Be2NaRbP2 [P-3m1] was studied in r²SCAN, where its density equals 2.65 g/cm³, its energy above competing phases equals 46 meV/atom and its cohesive energy equals 3.24 eV/atom.

Within r²SCAN, AlCu2Li [Fm-3m] is found to have a density of 5.39 g/cm³, an energy above competing phases of -13 meV/atom, a cohesive energy of 3.45 eV/atom and a states at Fermi level of 0.27 per eV per atom.

Within r²SCAN+rVV10, Ir3Rh3Pr2B4 [P6/mmm] is found to have a density of 12.32 g/cm³, an energy above competing phases of 33 meV/atom and a states at Fermi level of 0.45 per eV per atom.

Within GGA-PBEsol, YPtSi3 [I4mm] is found to have a density of 7.18 g/cm³ and a states at Fermi level of 0.32 per eV per atom.

GaInNa2S4 [I-4] was studied in r²SCAN+rVV10, where its density equals 3.10 g/cm³ and its cohesive energy equals 3.62 eV/atom.

Within r²SCAN+rVV10, CsSbO2 [C2/c] is found to have a density of 5.16 g/cm³ and a cohesive energy of 4.00 eV/atom.

Within r²SCAN+rVV10, Be3As2 [Pn-3m] is found to have a density of 4.01 g/cm³, an energy above competing phases of 192 meV/atom and a cohesive energy of 3.54 eV/atom.

KLaF4 [P-6] was studied in r²SCAN, where its density equals 4.55 g/cm³, its energy above competing phases equals 5 meV/atom and its cohesive energy equals 5.40 eV/atom.